First-principles data

Ge3 La2 Mg1 Ni4 [#115] by DFT-r2SCAN → a 4.181 Å, c-axis lattice parameter 9.969 Å
Al1 As4 Ga5 Sb2 [#156], Bi_Sb center (next to 4 Ga), 1 of 8 replaced by DFT-r2SCAN → substitution energy 0.6 eV
Ba1 O8 Si2 U1 [#63], neutral v_O center (site 2 of 5), 24 atoms per supercell by DFT-PBEsol → mean radial shift ⟨Δr⟩ of the defect's first neighbours (negative if inward) 0.084 Å, maximum atomic displacement in the host lattice 0.242 Å
Ag4 Cd2 Ge2 S1 Se1 Te6 [#6] by PET-OMat-S (machine-learned potential) → G_H 13.11 GPa, Hill Young's modulus E_H 35.31 GPa, frequency of the highest optical mode at Γ in the computed cell 283.7 cm⁻¹, mixing energy relative to Ag2CdGeSeTe3 and Ag2CdGeSTe3 in the Ama2 structure -0.267 meV per atom, Poisson's ratio (Hill) 0.347, longitudinal sound speed in the polycrystalline material 3.163 km/s
Nb1 Se6 Sn2 [#12] by HSE06+D3(BJ) → volume per atom 24 A^3/atom
Ge1 Se1 Sn1 Te1 [#160], (11-20) face, film thickness 4.2 Å by DFT-PBEsol → electron affinity (EA) 3.9 eV
Cl6 K1 Mn2 Rb1 [#65] by WC (remark: doubtful: it includes the strain energy of another functional's geometry) → formation energy -1.4 eV per atom
Cd1 Se4 Sn3 [#166], (10-10) face, film thickness 6.0 Å by HISS → electron affinity (EA) 4.7 eV
In2 Pt3 [#194], Ga_Pt center, 1 of 24 replaced by DFT-r2SCAN → substitution energy 0.6 eV
Cd3HgZn3S7 [R3m], neutral Zn vacancy (site 3 of 3), 42-atom cell by r2SCAN+D3(BJ)-ATM (remark: doubtful: the moment doesn't fit the electron count, so bands are partly filled on this k-mesh) → computed largest spacing between adjacent energy levels near the Fermi level 0.970 eV, computed gap between the highest occupied and lowest unoccupied levels 0.000 eV
As2 Cu1 Pt1 Sr1 [#129], (1 0 0) face, film thickness 4.3 Å by r2SCAN+SOC (remark: doubtful: it includes the strain energy of another functional's geometry) → surface energy per unit area 0.7 J/m^2
Pd1 Pt5 V4 [#123], Ir_Pt center (site 3 of 3), 20% Ir substitution by DFT-r2SCAN → a 2.710 Å, c-axis lattice parameter 19.33 Å, average bond length at the dopant site (12 nearest neighbors) 2.670 Å, relative change in mean atomic volume -0.418 %
InAlS2 [I4/mcm], neutral Al interstitial, 32-atom cell, from the pure elements by DFT (LDA) (remark: doubtful: it includes the strain energy of another functional's geometry) → ΔE_f 1.7 eV
Ba1 Ge2 Mn2 [#139], (1 0 0) face, film thickness 6.0 Å by HSEsol (remark: doubtful: it includes the strain energy of another functional's geometry) → surface energy per unit area 1.3 J/m^2
Cd3 Hg1 S2 Se2 [#8] by DFT-r2SCAN → volume per atom 27 A^3/atom
Fe1 Mo1 Rh14 [#123], neutral v_Rh center (site 1 of 5), 32 atoms per supercell by DFT-r2SCAN → N(E) within ~0.4 eV of E_F 1.108 states/eV per atom, spin polarisation in the vicinity of the Fermi level 3.48 %, total spin moment per cell 8.973 Bohr magnetons, maximum local spin moment 3.482 Bohr magnetons
Al2 Ga2 Ir3 Pt1 Zr4 [#44] by DFT-PBEsol → N(E) within ~0.4 eV of E_F 0.604 states/eV per atom
Hf1 Mg1 Sc2 [#123] by DFT-HSE06 → N(E) within ~0.4 eV of E_F 0.719 states/eV per atom
Au1 Ca4 Mg1 [#216], Cu_Mg center, 1 of 4 replaced by r2SCAN+D3(BJ)-ATM+SOC → substitution energy 0.7 eV
C4 Hf5 N1 [#12] by DFT-r2SCAN → shortest interatomic distance 2.286 Å
Pd1 Ru1 Sb1 [#216] by r2SCAN+SOC → N(E) within ~0.4 eV of E_F 0.577 states/eV per atom
As1 O6 Sb1 U1 [#8], nanosheet, thickness of 2 layers by rVV10 → energy of cleavage 0.7 J/m^2
Au2 Ga2 Sn1 Sr1, slab cut parallel to the (11-20) plane, thickness ≈ 9 Å, Ag substituted for the outermost Au by DFT-r2SCAN → computed bandgap 0.0 eV
As2 Ba1 Ca1 [#187] by BEEF-vdW → elastic stiffness coefficient c44 23.68 GPa, Poisson's ratio (Hill) 0.249, longitudinal sound speed in the polycrystalline material 3.997 km/s, polycrystalline transverse sound velocity 2.311 km/s, Debye characteristic temperature from elastic data 239.7 K
Mg1 O6 Sn3 Zn2 [#8], neutral Cu_i center, 24-atom supercell, referenced to the pure elements by PBEsol+D3 (remark: doubtful: it includes the strain energy of another functional's geometry) → ΔE_f 2.6 eV
HfZr2 [P6/mmm], neutral Zr-on-Hf antisite, 36-atom cell, Zr-rich by N12 (remark: doubtful: it includes the strain energy of another functional's geometry) → ΔE_f -0.1 eV
Hf3 N4 Zr2 [#12], C_N center (next to 5 Hf and 1 Zr), 8.33% C substitution by DFT-r2SCAN → N(E) within ~0.4 eV of E_F 0.373 states/eV per atom
Al1 Cu3 Sc2 Se8 Si1 [#81] by PET-OMat-S (machine-learned potential) → G_H 14.84 GPa, Hill Young's modulus E_H 40.24 GPa, elastic stiffness coefficient c11 59.15 GPa, elastic stiffness coefficient c12 34.49 GPa, elastic stiffness coefficient c13 42.55 GPa, elastic stiffness coefficient c33 64.05 GPa
La2PtCu3Al4 [P-4m2], Tl substituting for Al (site 2 of 3), 1 in 16 by DFT (LDA) (remark: doubtful: it includes the strain energy of another functional's geometry) → substitution energy 0.7 eV
Ga1 In2 S1 Se2 [#156], P_Se center (site 2 of 4), 1 of 16 replaced by DSH → total spin moment per cell 1 Bohr magnetons, maximum local spin moment 0.251 Bohr magnetons
Mg2YPd4Al [R-3m], (11-20) surface, 4.5 Å film by PET-OMat-S (machine-learned potential) → surface energy per unit area 1.0 J/m^2
HfZr2TiTe8 [P2/m] by rVV10 → wavenumber of the lowest-lying optical phonon at the Brillouin zone centre (negative if imaginary) 59.89 cm⁻¹